At the r2SCAN level, Li4HfGeN4 (space group P21/m) shows a net moment of 0.00 μB/atom. According to r2SCAN+U, Fe6O7F (space group Cm, no. 8) has a largest atomic moment of 3.97 μB, a magnetisation of 0.68 T and a lead of parallel spins over the best other order of -137 meV per magnetic atom.